First-principles data

Crystal; Space group; Method; Remark; Result
CrRh4Pt; Pmmm, no. 47; r²SCAN+SOC; -; "μ_orb of Cr (spins ∥ b) 0.013 μ_B; m_orb(Cr) for M ∥ a 0.018 μ_B"
InAlTe3; Cc, no. 9; r²SCAN+rVV10; -; "square root of the a-axis mean-square displacement of In at 298 K 0.130 Å; root-mean-square displacement of indium atoms along b at 298 K 0.132 Å; root mean square atomic displacement (In, ∥ c, 298 K) 0.127 Å; square root of the a-axis mean-square displacement of Al at 298 K 0.125 Å; root-mean-square displacement of aluminum atoms along b at 298 K 0.121 Å; root mean square atomic displacement (Al, ∥ c, 298 K) 0.119 Å"
Hf3NiRhAuAl3; P-6; r2SCAN; -; "principal EFG component V_zz at the Au site 21.8 ×10²¹ V/m²; gold electric field gradient (EFG) asymmetry parameter 0.00"
HoN(100) covered by Bi2Se3O10(100); -; r²SCAN+rVV10 with HSE06 band edges; "4f levels left out; this method missed its lab check"; conduction band step from HoN to Bi2Se3O10 0.84 eV